Simulation summary

According to rev-vdW-DF2, an ordered monolayer of the alkyne C10H18 (R-C≡CH → RCC* + ½ H2, R = octyl) on Al(111) (clean surface) (3.63 molecules per nm², 1 per cell) (remark: this kind of calculation missed its lab check; such tilts were far too large) has a chain tilt angle from the surface normal of 50 degrees.

At the rev-vdW-DF2 level, an ordered monolayer of the carboxylic acid C7H5F9O2 (R-COOH → RCOO* + ½ H2, R = 1H,1H,2H,2H-perfluorohexyl) on Au(111) (clean surface) (2.75 molecules per nm², 1 per cell) (remark: this kind of calculation missed its lab check; such tilts were far too large; without the herringbone reconstruction) shows a chain tilt angle from the surface normal of 58 degrees.